Calculated properties

Al₄GeSSe₃ (space group P1)
functional: r2SCAN+rVV10
K_0: 46 GPa

Ag₃Ge₆La₃O₂₄Sc₄ (space group I4₁22)
functional: r2SCAN
K_0: 128 GPa

MgSc5S6 (space group P-3m1)
functional: r2SCAN
K_0: 100 GPa

Ga₃LiP₄Sn (space group P6₃mc)
functional: r2SCAN+rVV10
K_0: 63 GPa